First-principles data

BrF3 adsorption complex on clean Cu(111), coverage 1.14 per nm², reacted: split into Br (on Cu) and 3 × F (on Cu), 3 Br-F bonds opened / rev-vdW-DF2 / minimum Br-Cu distance between adsorbate Br and surface Cu: 2.48 Å